DFT results

formula, case, theory, remark, result
2H-WS2 (P63/mmc) doped on the S site to I/(I + S) = 6.25% (2.3×10²¹ cm⁻³), "ordered uncharged dopants in a bulk layered crystal, r2SCAN+rVV10-optimized lattice of the undoped material, spin-orbit effects ignored", LAK on r²SCAN+rVV10 geometries, the same calculation in HSE06 missed its lab check, optical effective mass (undoped host with as many electrons in rigid bands) 0.646 m_e; unscreened plasma energy (undoped host with as many electrons in rigid bands) 2.22 eV
GaP (F-43m) with Zn on 6.25% of the Ga sites (1.5×10²¹ cm⁻³), "periodic array of neutral dopants, at the undoped r2SCAN lattice, no spin-orbit coupling", HSE06 on r²SCAN geometries, this method missed its lab check, optical effective mass (undoped host with as many holes in rigid bands) 0.475 m_e; unscreened plasma energy (undoped host with as many holes in rigid bands) 2.12 eV